r2SCAN predicts that Co4Pt5Cu in P4/mmm (under biaxial strain of +3% in the (001) plane) has a net magnetization of 1.04 μB/atom.

PBEsol predicts that La2Mn3ZnSn4 in P-4m2 (remark: not the ground state) has a net magnetization of 1.02 μB/atom.

PBEsol predicts that RuTiTaO6 in P42nm (under biaxial strain of -1.5% in the (001) plane) has a net magnetization of 0.11 μB/atom.

revTPSS gives MgTaCo4Ga2 in P4/mmm (uniaxial strain ∥ [110]: +2.25%) a net magnetization of 0.16 μB/atom.

PBEsol gives CrPd9Ag2 in P4/mmm (AFM stacking of FM (100) layers) (remark: doubtful) a net magnetization of 0.00 μB/atom.

PBEsol+SOC predicts that CsCl-type NpAs in Pm-3m has a net magnetization of 1.78 μB/atom.

PBEsol gives Fe4Co2PdNi in Amm2 a net magnetization of 1.86 μB/atom.

r2SCAN predicts that ScFeSb in P63mc (AFM stacking of FM (0001) layers) has a net magnetization of 0.00 μB/atom.

r2SCAN gives RuCoPbO6 in P312 a net magnetization of 0.13 μB/atom.

HSE06 predicts that HgCoC4N4Se4 in I-4 (-0.8% biaxial strain in the (001) plane) has a net magnetization of 0.21 μB/atom.

WC gives FeCo2Ga3 in P4/mmm a net magnetization of 0.00 μB/atom.

r2SCAN predicts that Al4Ru2CoCu in Amm2 (at the lattice parameters of Ti4Ru2CoCu) has a net magnetization of 0.06 μB/atom.

PBEsol gives Mn6S4SeTe in Cm (+1.5% uniaxial strain along [001], other dimensions held) (remark: not the ground state) a net magnetization of 2.33 μB/atom.

PBEsol predicts that rutile VO2 in P42/mnm (-0.75% uniaxial strain along [110]) has a net magnetization of 0.33 μB/atom.

PBEsol+U gives LiLa2FeO6 in R-3 (remark: not the ground state) a net magnetization of 0.30 μB/atom.

PBEsol gives Ag2CrSe2F in Pmmn (spins ferromagnetic) a net magnetization of 0.50 μB/atom.

Experiment gives unstrained Fe3Al (Fm-3m) a saturation moment per atom of 1.3 μB. PBEsol predicts that Fe3Al in Fm-3m (uniaxial strain ∥ [111]: -1.2%) has a net magnetization of 1.43 μB/atom.

LDA gives BaPdMnGa in R3m a net magnetization of 0.83 μB/atom.

r2SCAN gives Ti2Nb3Co5 in P4/mmm (on the lattice of Ti2Nb3Ru5) a net magnetization of 0.77 μB/atom.

HSE06 gives MnIr2Sn4 in R-3m (remark: not the ground state; doubtful: it relaxed to a cell whose proportions differ from the given one's by over 8%) a net magnetization of 0.58 μB/atom.

vdW-DF2 gives Mg2MnIBr5 in Cm (AFM stacking of FM (110) layers) a net magnetization of 0.00 μB/atom.

r2SCAN predicts that Fe5Pt2PdNi2 in P4/mmm (+2.4% biaxial strain in the (100) plane, other dimensions held) has a net magnetization of 1.76 μB/atom.

optPBE-vdW predicts that LaNiO2 in P4/mmm has a net magnetization of 0.04 μB/atom.

HISS predicts that BaSrCaFeS6 in P42/mmc has a net magnetization of 0.35 μB/atom.